Calculated properties

Compound; Symmetry; Method; Result
VRh6Sn; P4/mmm, No. 123; DFT (r2SCAN); "orbital-resolved DOS at EF for V 3d (eV⁻¹ per V atom) 0.58; orbital-resolved DOS at EF for Rh 4d (eV⁻¹ per Rh atom) 0.56; orbital-resolved DOS at EF for Sn 5s (eV⁻¹ per Sn atom) 0.030; orbital-resolved DOS at EF for Sn 5p (eV⁻¹ per Sn atom) 0.12"
NpPuN3; C2/m; DFT (r2SCAN); "average QTAIM charge of Np 2.25 e; average QTAIM charge of Pu 2.00 e; average QTAIM charge of N -1.42 e"
Sr2Pt4Al3Sn; P-4m2, No. 115; DFT (r2SCAN); "interband contribution to ε2 at 0.5 eV 87; interband contribution to ε2 at 0.75 eV 44; interband contribution to ε2 at 1 eV 31; interband contribution to ε2 at 1.25 eV 31; interband contribution to ε2 at 1.5 eV 20; interband contribution to ε2 at 2 eV 15"
Sm3NiGaS7; P63; DFT (r2SCAN); "ratio of bulk to shear moduli (K/G) 1.88; longitudinal sound velocity 4.62 km s⁻¹; transverse speed of sound 2.58 km s⁻¹; mean sound velocity vm 2.87 km s⁻¹; θD 309 K; lower limit of lattice thermal conductivity 0.71 W m⁻¹ K⁻¹"
VFeCoSi; F-43m; DFT (r2SCAN); "volume-specific absorption cross-section σ_abs/V of a small sphere in H₂O (400–700 nm) 5.7 μm²/μm³; volume-specific absorption cross-section σ_abs/V of a small sphere in H₂O (700–1350 nm) 2.3 μm²/μm³"
CaRh2Cu4; I4/mmm; DFT (r2SCAN); "ħω_p 4.53 eV; √⟨v_F²⟩ 4.74 ×10⁵ m/s; product of resistivity and mean free path 12.2 ×10⁻¹⁶ Ω m²; lowest plasma frequency ωp 4.38 eV; largest principal plasma frequency 4.81 eV; ρ × λ (best axis) 10.9 ×10⁻¹⁶ Ω m²"
AgIn8Ga2; Immm; DFT (r2SCAN); "volume-specific absorption cross-section σ_abs/V of a small sphere in H₂O (400–700 nm) 4.1 μm²/μm³; volume-specific absorption cross-section σ_abs/V of a small sphere in H₂O (700–1350 nm) 1.0 μm²/μm³"
La3AsSe6; Cmc21; r2SCAN+rVV10; "occupation n_5d per La atom 1.8; occupation n_4f per La atom 0.2; La 4f-band center vs. VBM (occupied states) -1.23 eV; occupation n_4s per As atom 1.9; As 4s-band center vs. VBM (occupied states) -10.49 eV; occupation n_4p per As atom 2.7"
MgCo3In2; P4/mmm, No. 123; DFT (r2SCAN); "EFG tensor eigenvalue Vzz for Mg 0.40 ×10²¹ V/m²; electric field gradient asymmetry η at the magnesium nucleus 0.63; abs(CQ) for Mg 1.91 MHz; highest nuclear quadrupole resonance frequency of magnesium 0.536 MHz; EFG tensor eigenvalue Vzz for In 1.46 ×10²¹ V/m²; electric field gradient asymmetry η at the indium nucleus 0.84"
Tl4Tb3ErS8; R-3m, No. 166; r2SCAN+rVV10; average electron effective mass 1.00 m0
ordered Ba3BiSb0.5P0.5; P2_1/c, No. 14; r2SCAN+rVV10; ΔE(VB1–VB2) 0.00 eV
YFe6Ge6; Immm, No. 71; DFT (r2SCAN); calculated band-gap energy 0.00 eV